Computed values

HfZrO4 [Pc], N on O's site next to W on Hf's site, an ordered alloy, in its lowest form at each charge
functional: DFT-HSE06
remark: it may have changed its form; not checked against measurements
E_form(ε_biax = +2%) − E_form(ε_biax = 0), (001) plane, q = +1, EF = EV: -97 meV

4H-carborundum [P6_3mc], Be-for-Si substitution paired with a Mg-for-Si substitution, in its lowest form at each charge
functional: DFT-HSE06
remark: the spin is unsure; it may have changed its form; not checked against measurements
E_form(ε_biax = +2%) − E_form(ε_biax = 0), (001) plane, q = -2, EF = EV: -463 meV